First-principles data

* gallium orthoniobate (space group No. 12), (001)-plane biaxial strain: +1.5%: DFT (PBEsol) average electron effective mass 1.88 m_0
* Cd3MgSSe3 (space group No. 156): DFT (PBEsol) direction-averaged hole mass mh (harmonic mean) 0.266 m_0, Voigt–Reuss–Hill shear modulus 15.27 GPa, E_Hill 41.76 GPa, second-order elastic constant C11 74.37 GPa, second-order elastic constant C12 44.91 GPa
* post-aragonite calcium carbonate, at p = 2 GPa: r2SCAN meta-GGA (remark: doubtful) average electron effective mass 1.81 m_0
* SrCaAs4O8 (space group No. 8): MACE-MPA-0+D3(BJ) (machine-learned potential) formation energy -2.0 eV/atom
* carbon dioxide (space group No. 64), at p = 1 GPa: SOGGA11 calculated band gap 7.3 eV
* PbNbF6 (space group Fm-3m): r2SCAN meta-GGA unit cell dimension a 8.868 Å, D_calc 3.944 g cm⁻³, average nearest-neighbor distance 2.039 Å
* Cs2Li4UO6 (space group No. 164): r²SCAN+D3(BJ)-ATM volume per atom 15 Å³/atom
* TaMo3Se8 (space group P-6m2), +0.8% biaxial strain in the (0001) plane: r²SCAN+D3(BJ) unit cell dimension a 3.369 Å, lattice constant c 25.82 Å, D_calc 7.202 g cm⁻³, average nearest-neighbor distance 2.549 Å, distance from tantalum to the closest atom in its first coordination shell 2.575 Å, longest Ta–X distance (X = first-shell neighbor) 2.575 Å
* Ni3GeSi2 (space group Pmm2), +2.25% shear strain between [001] and [100]: LAK electronic DOS in a window of about ±0.4 eV centered on the Fermi energy 0.278 states/eV per atom
* Al6PSb5 (space group No. 47): r2SCAN meta-GGA electronic DOS in a window of about ±0.4 eV centered on the Fermi energy 0.450 states/eV per atom
* RuIrNi2Al4 (space group No. 25), +2.25% biaxial strain parallel to (001), zero out-of-plane strain: DFT (PBEsol) electronic DOS in a window of about ±0.2 eV centered on the Fermi energy 0.454 states/eV per atom, energy difference ΔE with respect to the unstrained lattice 17.74 meV atom⁻¹, average in-plane stress (σxx + σyy)/2 (tensile > 0) 9.594 GPa
* V6RuCo (space group Pm-3), -0.5% uniaxial strain along [001]: r2SCAN meta-GGA D_calc 7.512 g cm⁻³, average nearest-neighbor distance 2.390 Å, distance from cobalt to the closest atom in its first coordination shell 2.606 Å, longest Co–X distance (X = first-shell neighbor) 2.619 Å, average transverse strain 0.122 %
* V6CrRu (space group No. 65), at p = 5 GPa: DFT (PBEsol) volume per atom 12 Å³/atom
* CH3N3O2Se (space group P-1), on the lattice of CH3N3O2S: HISS calculated smallest valence-to-conduction band gap at the same k-point 5.869 eV
* C38-type manganese aluminum germanide, [100] axis strained uniaxially by -1%: HSE06 hybrid DFT total magnetic moment per atom 1.2 μB per atom [experiment: unstrained MnAlGe (Cu2Sb type, P4/nmm): saturation moment per atom 0.567 μB (spontaneous moment)]
* In2Sc3GaN6 (space group No. 6): PET-OMAD-S (machine-learned potential) lowest zone-centre optic mode frequency (negative when imaginary) 87.76 cm-1
* InYGa (space group No. 189): r2SCAN meta-GGA D_calc 6.602 g cm⁻³, average nearest-neighbor distance 2.845 Å, unit cell dimension a 7.431 Å, lattice constant c 4.314 Å, average nearest-neighbor distance at the 9-coordinate Ga site 2.986 Å
* Mn3Sn (space group No. 194), +1.2% [0001]/[1-100] shear strain: DFT (PBEsol) total magnetic moment per atom 1.2 μB per atom
* IrPd3 (space group No. 221): r2SCAN meta-GGA compression modulus 232 GPa
* SrGeBr6 (space group No. 166): r2SCAN meta-GGA second-order elastic constant C11 7.21 GPa, second-order elastic constant C12 3.16 GPa, second-order elastic constant C13 8.66 GPa, second-order elastic constant C33 50.74 GPa, second-order elastic constant C44 5.89 GPa
* Pb6Cd4Se4TeS5 (space group No. 6), [100] axis strained uniaxially by -3%: OFR2 calculated smallest valence-to-conduction band gap at the same k-point 0.456 eV
* SiPH6F (space group No. 160): vdW-DF-cx calculated smallest valence-to-conduction band gap at the same k-point 5.238 eV
* half-Heusler ZrPtPb: DFT-LDA formation energy -0.8 eV/atom
* Ba3ZrTi2O9 (space group No. 25), at p = 1.5 GPa: DFT (PBEsol) calculated band gap 2.2 eV
* In3GaAl2Sb6 (space group No. 21): SCAN0 calculated smallest valence-to-conduction band gap at the same k-point 1.347 eV
* MgHg2Se3 (space group No. 164): SCAN+rVV10 electronic DOS in a window of about ±0.2 eV centered on the Fermi energy 0.411 states/eV per atom
* Nb5IrGa2 (space group No. 139): DFT (PBEsol) formation energy -0.2 eV/atom
* HfZr2VN4 (space group No. 5), FM: r²SCAN+rVV10 electronic DOS in a window of about ±0.4 eV centered on the Fermi energy 0.297 states/eV per atom, near-EF spin polarization 7.70 %, maximum local spin moment 1.965 μB
* NaAgCo2O3 (space group C2/c): PBE+U volume per atom 13 Å³/atom
* RbMgAuTe2 (space group No. 119): r2SCAN meta-GGA (remark: doubtful) direction-averaged hole mass mh (harmonic mean) 0.778 m_0
* C6H4Br2O2S (space group No. 7), (001)-plane biaxial strain: +2%: r²SCAN+D3(BJ)-ATM direction-averaged hole mass mh (harmonic mean) 7.239 m_0, energy difference ΔE with respect to the unstrained lattice 0.489 meV atom⁻¹, average in-plane stress (σxx + σyy)/2 (tensile > 0) 0.284 GPa
* wurtzite ZnTe (space group P63mc): DFT (PBEsol) compression modulus 51 GPa [experiment: ZnTe (zincblende, F-43m): bulk modulus 51 GPa]